Computed values

crystal & symmetry & system & theory & remark & average DOS within approximately ±0.4 eV of the Fermi level [states/eV per atom] \\
\hline
IrRhNiAl3 & P3m1 & Si substituting for Al (next to 3 Ir, 2 Ni and 3 Rh), 1 in 18 & r²SCAN+SOC & - & 0.492 \\
Hf3Zr3Ti2N8 & Cm & neutral N vacancy (next to 2 Hf, 2 Ti and 2 Zr), 48-atom cell & HISS & - & 0.289 \\
InBi4Se7 & P-3m1 & neutral Bi vacancy (site 1 of 2), 36-atom cell & DFT (LDA) & doubtful: the average over energy may be far from the value at the Fermi level itself, and can even change the other way & 0.152 \\
AuNb$_{3}$ & Pm$\bar{3}$n & Sc dopant on an Au site (Sc$_\text{Au}$), 1 of 8 replaced & HSE12s & - & 0.953 \\
MgSrSi$_{4}$ & P6/mmm & - & hybrid DFT (HSE06) & - & 0.347 \\
ordered Hf$_{0.5}$Ti$_{0.5}$CoCuAl & P$\bar{4}$m2 & neutral vacancy on the Al sublattice (V$_\text{Al}$) (8-fold site), supercell of 32 atoms & r²SCAN+SOC & - & 0.688 \\
Zr2NbMoS8 & Imm2 & neutral S vacancy (site 4 of 4), 24-atom cell & rMS-RPBEl & - & 0.401 \\
InPtZr & F$\bar{4}$3m & neutral vacancy on the Pt sublattice (V$_\text{Pt}$), supercell of 24 atoms & DFT-PBEsol & - & 1.074 \\